{"formula": "Co4 Sc3 V1", "sg": "P4/mmm", "xc": "DFT-PBEsol", "density of states N(E) averaged over approximately EF ± 0.2 eV [states/eV per atom]": 0.817}
{"formula": "Pt5Co2Sn", "sg": "I4/mmm", "xc": "DFT-PBEsol", "density of states N(E) averaged over approximately EF ± 0.2 eV [states/eV per atom]": 0.868, "spin polarization near EF [%]": -48.72, "Hill shear modulus [GPa]": 75.14, "E_Hill [GPa]": 203.7, "single-crystal elastic constant C11 [GPa]": 330.9, "single-crystal elastic constant C12 [GPa]": 203.7}
{"formula": "Ge1 Ru3 Si2 Zr3", "sg": "P-62m", "xc": "hybrid DFT (HSE06)", "density of states N(E) averaged over approximately EF ± 0.2 eV [states/eV per atom]": 0.362}
{"formula": "L12 PtNi3", "sg": "Pm-3m", "case": "+2% biaxial (111) strain at constant perpendicular cell length", "xc": "DFT-PBEsol", "density of states N(E) averaged over approximately EF ± 0.2 eV [states/eV per atom]": 1.669, "mean carrier speed at the Fermi energy [10⁵ m/s]": 2.461, "spin polarization near EF [%]": -65.76, "largest local magnetic moment (spin contribution) [μ_B]": 0.711, "magnetocrystalline anisotropy energy (MAE, easy axis positive) [meV/atom]": 0.079, "magnetocrystalline anisotropy energy density (positive for an easy axis) [MJ/m³]": 1.044}
{"formula": "Nb1 Pt3", "sg": "I4/mmm", "case": "+2.4% biaxial (001) strain at constant perpendicular cell length", "xc": "vdW-DF3-opt1", "remark": "doubtful: the average over energy may be far from the value at the Fermi level itself, and can even change the other way", "density of states N(E) averaged over approximately EF ± 0.2 eV [states/eV per atom]": 0.531}
{"formula": "Al1 In1 Te2", "sg": "R3m", "xc": "DFT (r2SCAN)", "density of states N(E) averaged over approximately EF ± 0.2 eV [states/eV per atom]": 0.183, "mean carrier speed at the Fermi energy [10⁵ m/s]": 5.708, "energy relative to the I4/mcm phase [meV/atom]": 107.5}
{"formula": "Si5 Zn1", "sg": "Cmmm", "xc": "PBEsol+D3(BJ)", "density of states N(E) averaged over approximately EF ± 0.2 eV [states/eV per atom]": 0.402}
{"formula": "Fe3 Ga1 In2", "sg": "P4/mmm", "xc": "DFT (r2SCAN)", "remark": "doubtful: it relaxed to a cell whose proportions differ from the given one's by over 8%", "density of states N(E) averaged over approximately EF ± 0.2 eV [states/eV per atom]": 0.596, "spin polarization near EF [%]": -62.16, "largest local magnetic moment (spin contribution) [μ_B]": 2.629, "orbital contribution to the magnetic moment of the most magnetic element [μ_B]": 0.069}